WReS3Se in P3m1
functional: PBE+D3(BJ)
magnetization M: 0.0 Bohr magnetons per atom

GdIr₉Ge₂ in I4₁/amd
functional: PBE+U
magnetization M: 0.6 Bohr magnetons per atom

YFe4Ge2 in Pnnm
functional: DFT (PBE)
magnetization M: 1.2 Bohr magnetons per atom

VSn₃S₆Se₂ in P2/m, +0.8% biaxial strain in the (001) plane
functional: PBE+D3(BJ)
magnetization M: 0.1 Bohr magnetons per atom

HfV₃O₈ in P-4m2
functional: DFT (PBE)
magnetization M: 0.2 Bohr magnetons per atom

TaVSe₅ in I4mm, at 0.5 GPa
functional: DFT (PBE)
remark: doubtful
magnetization M: 0.1 Bohr magnetons per atom

FeTaS₄ in P-6m2, +1.5% biaxial strain in the (0001) plane
functional: rev-vdW-DF2
magnetization M: 0.2 Bohr magnetons per atom

CrTiCN in Pmmm, +2.4% biaxial strain in the (001) plane
functional: DFT (PBEsol)
magnetization M: 0.0 Bohr magnetons per atom

Sr₂RuNbO₆ in I4/m, +0.8% biaxial strain in the (001) plane
functional: DFT (PBE)
magnetization M: 0.1 Bohr magnetons per atom

Ti₂TaVSe₈ in Cmm2
functional: DFT (PBEsol)
magnetization M: 0.1 Bohr magnetons per atom

L10 MnGa in P4/mmm, +1% biaxial strain in the (001) plane
functional: DFT (PBE)
magnetization M: 1.2 Bohr magnetons per atom

L12 Ni₃Fe in Pm-3m
functional: DFT (PBE)
magnetization M: 1.2 Bohr magnetons per atom
experiment: saturation moment per atom 1.2 μB (Cu3Au type, ordered, approximate)

HfTi₄Cr₂N₇ in R3m
functional: DFT (PBEsol)
magnetization M: 0.3 Bohr magnetons per atom

chromium diselenide, 2D sheet, +4% uniaxial strain in its plane, at right angles to a shortest lattice vector, other dimensions held
functional: r2SCAN meta-GGA
magnetization M: 0.8 Bohr magnetons per atom

WTi2VSe8 in Cmm2
functional: DFT (PBEsol)
magnetization M: 0.1 Bohr magnetons per atom

CoCu₃Al₅ in P2/m, at 6 GPa
functional: DFT (PBEsol)
magnetization M: 0.0 Bohr magnetons per atom